Calculated properties

We ran PBEsol on the point defect V_Hf× (site 1 of 2) in Hf3 O8 Zr1 (Pmm2, No. 25) (24 atoms/cell) and found that its calculated widest gap near the Fermi level is 3.402 eV and its calculated gap between filled and empty levels is 0.000 eV.

We ran HSE06 on the In1 Li2 O4 Sc1 (100) surface (I-4m2, No. 119) (4.2 Å thin film) and found that its ionization energy is 6.11 eV.

We ran PET-OMat-S (machine-learned potential) on the point defect C_i× in zirconium mononitride (P63/mmc, No. 194) (36-atom host supercell, N-rich regime) and found that its formation energy is 4.28 eV.

When a nanosheet of Hf2 S8 Sn1 Ti1 (P2/m, No. 10) (2L) is calculated with LDA, the calculated band gap is 0.25 eV.

We ran PBE on a thin (100)-oriented layer of Ga3 Ta2 (thickness ≈ 10 Å, indexed as {310} in the underlying cubic cell, Al substituted for the outermost Ga) and found that its work function is 4.11 eV.

When the (11-20) surface of wurtzite MgO (P63mc) (5.0 Å film) is calculated with LDA, the ionization energy is 5.50 eV. Experiment gives MgO (Fm-3m) an ionisation energy of 6.7 eV (MIES).

We ran PBE+D3(BJ) on a nanosheet of Nb1 Te4 W1 (Pmn21, No. 31) (2L) and found that its density of states within about 0.2 eV of the Fermi level is 0.395 states/eV per atom.

When Al1 N2 Sc1 (P-6m2, No. 187) is calculated with SCAN, the calculated band gap is 2.18 eV.

We ran r²SCAN on Fe substituting for Mo in WMoS3Se (P3m1) (1 in 4) and found that its net spin moment of the cell is 2 μB and its largest spin moment on one atom is 2.310 μB.

We ran LDA on the lanthana (0001) surface (P-3m1, No. 164) (5.9 Å thin film) and found that its calculated band gap is 3.88 eV. As measured, bulk La2O3 (P-3m1) has a band gap of 6.0 eV.

We ran LDA on the (0001) surface of Ti2O3 (R-3c) (11.5 Å film) and found that its work function is 3.42 eV. When Ti2O3 (R-3c) is measured, the work function is 3.9 eV (single crystal, (10-12) face, UHV cleaved).

When the point defect V_In× (next to 3 As and 1 P) in As2 In3 P1 (P3m1, No. 156) (24 atoms/cell) is calculated with PBE+D3(BJ), the calculated gap between filled and empty levels is 0.000 eV.